Simulation summary

crystal  space group  functional  net spin moment [μB/atom]
Ir2Y5LaO14  No. 12  r²SCAN  0.18